DFT results

r2SCAN+rVV10 run on C17H8Fe2O5 (P-1) finished: ⟨V_Bader⟩(Fe) = 9.4 Å^3, ⟨V_Bader⟩(H) = 6.2 Å^3, ⟨V_Bader⟩(C) = 10.0 Å^3, ⟨V_Bader⟩(O) = 19.6 Å^3
r2SCAN+rVV10 run on C28H22Cd3O20P4 (P-1) finished: ⟨V_Bader⟩(Cd) = 14.3 Å^3, ⟨V_Bader⟩(H) = 4.7 Å^3, ⟨V_Bader⟩(C) = 10.4 Å^3, ⟨V_Bader⟩(P) = 3.4 Å^3, ⟨V_Bader⟩(O) = 16.6 Å^3
r2SCAN+rVV10 run on C24H40O2 (P-1) finished: ⟨V_Bader⟩(C) = 8.3 Å^3, ⟨V_Bader⟩(H) = 6.9 Å^3, ⟨V_Bader⟩(O) = 14.1 Å^3
r2SCAN+rVV10 run on CsYGeI6 (P312) finished: ⟨V_Bader⟩(Cs) = 40.9 Å^3, ⟨V_Bader⟩(Y) = 15.9 Å^3, ⟨V_Bader⟩(Ge) = 19.2 Å^3, ⟨V_Bader⟩(I) = 52.8 Å^3
r2SCAN+rVV10 run on C6H6Br2Cl2CuN4 (C2/c) finished: ⟨V_Bader⟩(Cu) = 13.6 Å^3, ⟨V_Bader⟩(C) = 9.5 Å^3, ⟨V_Bader⟩(N) = 13.1 Å^3, ⟨V_Bader⟩(H) = 5.3 Å^3, ⟨V_Bader⟩(Br) = 37.6 Å^3, ⟨V_Bader⟩(Cl) = 29.9 Å^3
DFT-r2SCAN run on Na4CeO4 (C2/m) finished: ⟨V_Bader⟩(Na) = 9.4 Å^3, ⟨V_Bader⟩(Ce) = 16.1 Å^3, ⟨V_Bader⟩(O) = 19.7 Å^3
DFT-r2SCAN run on La3Te4O10Cl5 (P-1) finished: ⟨V_Bader⟩(La) = 19.0 Å^3, ⟨V_Bader⟩(Te) = 19.2 Å^3, ⟨V_Bader⟩(Cl) = 30.4 Å^3, ⟨V_Bader⟩(O) = 14.7 Å^3
r2SCAN+U run on InPuCl5 (P1) finished: ⟨V_Bader⟩(In) = 24.4 Å^3, ⟨V_Bader⟩(Pu) = 20.7 Å^3, ⟨V_Bader⟩(Cl) = 31.0 Å^3
DFT-r2SCAN run on BaSrMgSn (F-43m) finished: ⟨V_Bader⟩(Ba) = 31.4 Å^3, ⟨V_Bader⟩(Sr) = 23.6 Å^3, ⟨V_Bader⟩(Mg) = 35.2 Å^3, ⟨V_Bader⟩(Sn) = 55.1 Å^3
DFT-r2SCAN run on Ba4Au3 (R-3m) finished: ⟨V_Bader⟩(Ba) = 31.6 Å^3, ⟨V_Bader⟩(Au) = 42.6 Å^3
DFT-r2SCAN run on Hf2TiS4 (C2/m) finished: ⟨V_Bader⟩(Hf) = 12.8 Å^3, ⟨V_Bader⟩(Ti) = 10.6 Å^3, ⟨V_Bader⟩(S) = 24.1 Å^3
DFT-r2SCAN run on Y3Zr3NiTe2 (P-62m) finished: ⟨V_Bader⟩(Y) = 17.6 Å^3, ⟨V_Bader⟩(Zr) = 22.7 Å^3, ⟨V_Bader⟩(Ni) = 24.9 Å^3, ⟨V_Bader⟩(Te) = 35.8 Å^3
DFT-r2SCAN run on BaRhO2 (Cmcm) finished: ⟨V_Bader⟩(Ba) = 24.0 Å^3, ⟨V_Bader⟩(Rh) = 17.3 Å^3, ⟨V_Bader⟩(O) = 13.2 Å^3
r2SCAN+rVV10 run on NaErCl4 (P2/c) finished: ⟨V_Bader⟩(Na) = 9.1 Å^3, ⟨V_Bader⟩(Er) = 14.4 Å^3, ⟨V_Bader⟩(Cl) = 33.2 Å^3
DFT-r2SCAN run on BaPt2Cu (R3m) finished: ⟨V_Bader⟩(Ba) = 28.2 Å^3, ⟨V_Bader⟩(Pt) = 24.8 Å^3, ⟨V_Bader⟩(Cu) = 15.7 Å^3
r2SCAN+rVV10 run on Cs2HgO2 (I4/mmm) finished: ⟨V_Bader⟩(Cs) = 35.2 Å^3, ⟨V_Bader⟩(Hg) = 32.2 Å^3, ⟨V_Bader⟩(O) = 17.2 Å^3